Simulation summary

Within r²SCAN, Pt in Ag at 600 K is found to have a grain-boundary segregation free energy ΔG$_{seg}$ of -0.030 eV, a segregation energy at the most favourable site of -0.030 eV and a change in crystal volume due to one solute atom of -2.99 Å3.
Within a dielectric-dependent hybrid with spin–orbit coupling, K0.5Na0.5TaO3/SrZr0.75Hf0.25O3 on Ca0.5Pb0.5HfO3(001) is found to have a VBO (first layer relative to the second layer) of 0.454 eV, a calculated bandgap of the first layer of 3.73 eV and a calculated bandgap of the second layer of 6.01 eV.